{"formula": "baddeleyite (O2Zr)", "case": "F–H defect pair (F(i)–H(i)), charge +1, spin 1/2, about C1 symmetry, nucleus: Zr with 7 O at 2.05 to 2.28 Å, 4.29 Å from the atom with the most spin", "xc": "HSE06", "quadrupole coupling eQVzz/h of ⁹¹Zr [MHz]": -27.7, "field-gradient asymmetry η": 0.18, "net spin on the atom (in its Voronoi cell) [electrons]": 0.005, "net s spin on the atom (in its PAW sphere) [electrons]": 0.002, "net p spin on the atom (in its PAW sphere) [electrons]": 0.001, "net d spin on the atom (in its PAW sphere) [electrons]": 0.002}
{"formula": "HfZrO4", "sg": "Pc", "case": "interstitial O, polar orthorhombic phase, Hf and Zr in alternate (001) planes, charge +1, spin 1/2, about C1 symmetry, nucleus: Zr with 7 O at 2.03 to 2.28 Å, 4.57 Å from the atom with the most spin", "xc": "DD-PBE0 on HSE06 geometries", "remark": "this charge is never the stable one", "quadrupole coupling eQVzz/h of ⁹¹Zr [MHz]": 17.8, "net spin on the atom (in its Voronoi cell) [electrons]": 0.002}
{"formula": "alpha-quartz O2Si", "sg": "P3_221", "case": "Zr–vacancy defect pair (Zr(Si)–V(Si)), charge -1, spin 1/2, about C1 symmetry, nucleus: Zr with 6 O at 1.96 to 2.42 Å, part of the defect, 2.42 Å from the atom with the most spin", "xc": "PBEsol on HSE06 geometries", "quadrupole coupling eQVzz/h of ⁹¹Zr [MHz]": -57.6, "net spin on the atom (in its Voronoi cell) [electrons]": -0.005}
{"formula": "zircon-type O4SiZr", "case": "O monovacancy, charge -1, spin 1/2, about Cs symmetry, nucleus: Zr with 7 O at 2.21 to 2.37 Å, with the most spin", "xc": "PBEsol on HSE06 geometries", "remark": "not checked against measurements", "quadrupole coupling eQVzz/h of ⁹¹Zr [MHz]": 32.9}